{"formula": "Si2GeO6", "sg": "C2", "xc": "rigid-ion Morse (force field)", "lowest zone-center optical phonon frequency (negative if imaginary) [1/cm]": 138.2}
{"formula": "SrPbAl4Te8", "sg": "P422", "xc": "PBE", "ΔEf [eV/atom]": -0.64}
{"formula": "cubic BiAlO₃", "xc": "PBEsol", "computed bandgap energy [eV]": 1.53}
{"formula": "MgCdZn₃O₅ (magnesium cadmium zinc oxide)", "sg": "R3m, rhombohedral", "xc": "SevenNet-l3i5+D3(BJ) (machine-learned potential)", "ΔEf [eV/atom]": -1.58}